Computed values

rev-vdW-DF2 predicts that a neutral S-on-Mo antisite (next to 5 S and 1 Se) in ordered MoS1.2Se0.8 in Cm, #8 (30 atoms per supercell, pure elements as reference) (remark: doubtful: it includes the strain energy of another functional's geometry) has a formation energy of 5.70 eV.

r2SCAN meta-GGA predicts that a neutral Pt vacancy in ZrPtGa in P63/mmc (36-atom cell, from the pure elements) has a formation energy of 2.57 eV.

MACE-MPA-0 (machine-learned potential) gives a neutral interstitial O atom in TiTa5C3 in R3, #146 (36 atoms per supercell, pure elements as reference) a formation energy of -2.59 eV.

PET-OMat-S (machine-learned potential) predicts that a neutral As-site vacancy (4-fold site) in Ba2Ag4BiAs3 in P-4m2, #115 (30 atoms per supercell, pure elements as reference) has a formation energy of 0.37 eV.

vdW-DF2 gives a neutral Mg vacancy (14-fold site) in Mg3Sc4Al in P4/mmm (32-atom cell, from the pure elements) a formation energy of 1.54 eV.

BEEF-vdW predicts that a neutral Ni vacancy (site 2 of 2) in CoPtNi6 in P-6m2 (24-atom cell, from the pure elements) (remark: doubtful: it includes the strain energy of another functional's geometry) has a formation energy of 1.02 eV.

HSE06 hybrid DFT predicts that a neutral Pd-on-Hf antisite in HfPd3 in Pm-3m, #221 (32-atom host supercell, Hf-rich regime) (remark: doubtful: it includes the strain energy of another functional's geometry) has a formation energy of 3.84 eV.

DFT (PBEsol) gives a neutral Sb-site vacancy (site 1 of 3) in InGa5As3Sb3 in Pmm2, #25 (24 atoms per supercell, pure elements as reference) a formation energy of 1.65 eV.

AM05 gives a neutral Ge-on-Ir antisite (6-fold site) in Ti4Ir7Ge6 in Im-3m, #229 (34 atoms per supercell, pure elements as reference) (remark: doubtful: it includes the strain energy of another functional's geometry) a formation energy of 4.46 eV.

HSE06 hybrid DFT gives a neutral Mg vacancy in CsMgAgS2 in Cmme (30-atom cell, from the pure elements) (remark: doubtful: it includes the strain energy of another functional's geometry) a formation energy of 6.06 eV.

HSE06 hybrid DFT predicts that a neutral Ni-on-Ir antisite in Ir3NiB3 in R-3 (28-atom cell, from the pure elements) (remark: doubtful: it includes the strain energy of another functional's geometry) has a formation energy of 0.38 eV.

r2SCAN meta-GGA gives a neutral Al-site vacancy (next to 8 Al, 2 Mo and 2 Ta) in TaNbMoAl9 in Fmm2, #42 (36 atoms per supercell, pure elements as reference) a formation energy of 1.36 eV.

HSE06 hybrid DFT predicts that a neutral Si-site vacancy (site 9 of 9) in ordered Sn0.25Si0.75 in Pm, #6 (24-atom host supercell, Si-rich regime) (remark: doubtful: it includes the strain energy of another functional's geometry) has a formation energy of 1.11 eV.

DFT (PBEsol) predicts that a neutral interstitial H atom in TiHf5C5N in P2/m, #10 (24 atoms per supercell, pure elements as reference) has a formation energy of 0.96 eV.

r2SCAN+rVV10 gives a neutral interstitial H atom in ordered W0.25Mo0.75S1.5Se0.5 in Imm2, #44 (24 atoms per supercell, pure elements as reference) (remark: doubtful: it includes the strain energy of another functional's geometry) a formation energy of 1.40 eV.

PET-MAD-S 1.6 (machine-learned potential) predicts that a neutral F-site vacancy in Fr2KAgF6 in Fm-3m, #225 (30 atoms per supercell, pure elements as reference) has a formation energy of 1.96 eV.

r2SCAN meta-GGA gives a neutral native In interstitial in Ca5In2 in C2/c, #15 (28-atom host supercell, In-rich regime) a formation energy of -0.50 eV.

SevenNet-0 (machine-learned potential) predicts that a neutral Au-site vacancy in VAu in P4/nmm, #129 (32-atom host supercell, V-rich regime) (remark: doubtful: it relaxed to a cell whose proportions differ from the given one's by over 8%) has a formation energy of 1.47 eV.

r2SCAN+rVV10 gives a neutral Mg-site vacancy in MgMnO2 in C2/m, #12 (32 atoms per supercell, pure elements as reference) (remark: doubtful: it includes the strain energy of another functional's geometry) a formation energy of 3.59 eV.

r2SCAN meta-GGA gives a neutral N-site vacancy (site 1 of 7) in Zr4Mo4CN7 in Pm, #6 (32 atoms per supercell, pure elements as reference) a formation energy of 2.93 eV.

DFT-LDA gives a neutral In vacancy (site 1 of 2) in InGaN2 in Cc (32-atom cell, from the pure elements) (remark: doubtful: it includes the strain energy of another functional's geometry) a formation energy of 6.56 eV.

PET-OMAD-S (machine-learned potential) predicts that a neutral La-site vacancy in LaAuSi in P63mc, #186 (24 atoms per supercell, pure elements as reference) has a formation energy of 3.76 eV.

r2SCAN meta-GGA predicts that a neutral Fr interstitial in Fr2NbF6 in P-3m1 (27-atom cell, from the pure elements) (remark: doubtful: it includes the strain energy of another functional's geometry) has a formation energy of 2.65 eV.

HSE06 hybrid DFT gives a neutral Nb-site vacancy in ordered Hf0.5Ti2.5NbN4 in I4/mmm, #139 (32 atoms per supercell, pure elements as reference) (remark: doubtful: it includes the strain energy of another functional's geometry) a formation energy of 1.65 eV.